Q: What does HSE06 give for Pb5CdSe6 (C2/m)?
A: The ⟨d_NN⟩ (Cd site, 6-fold coordination) is 2.912 Å.

Task: estimate the PBEsol result for Cd1 Hg3 Mg2 O6 (#12).
Answer: ⟨d_NN⟩ (Cd site, 6-fold coordination) 2.302 Å

Task: estimate the PBEsol result for Cd5 S1 Se4 Sn1 Te1 (#8).
Answer: ⟨d_NN⟩ (Cd site, 6-fold coordination) 2.841 Å

Q: What does r2SCAN give for Cd7S2Se2Te3 (C2/m)?
A: The ⟨d_NN⟩ (Cd site, 6-fold coordination) is 2.909 Å.

Q: What does r2SCAN give for Cd3 Hg2 Se6 Sn1 (#5)?
A: The ⟨d_NN⟩ (Cd site, 6-fold coordination) is 2.854 Å.

Q: What does r²SCAN+rVV10 give for MgCd2Cl6 (C2/m)?
A: The ⟨d_NN⟩ (Cd site, 6-fold coordination) is 2.629 Å.

Task: estimate the r2SCAN result for Cd1 Pb1 Se6 Sn4 (#12).
Answer: ⟨d_NN⟩ (Cd site, 6-fold coordination) 2.892 Å

Task: estimate the r²SCAN+rVV10 result for At1 Cd4 I7 (#8).
Answer: ⟨d_NN⟩ (Cd site, 6-fold coordination) 3.006 Å

Task: estimate the r2SCAN result for Cd4 Se1 Sn3 Te6 (#12).
Answer: ⟨d_NN⟩ (Cd site, 6-fold coordination) 3.062 Å

Q: What does r2SCAN give for Cd4 S1 Se2 Te1 (#10)?
A: The ⟨d_NN⟩ (Cd site, 6-fold coordination) is 2.870 Å.

Task: estimate the PBEsol result for Cd6STe5 (C2/m).
Answer: ⟨d_NN⟩ (Cd site, 6-fold coordination) 2.950 Å

Q: What does r2SCAN give for Cd6STeSe4 (C2/m)?
A: The ⟨d_NN⟩ (Cd site, 6-fold coordination) is 2.864 Å.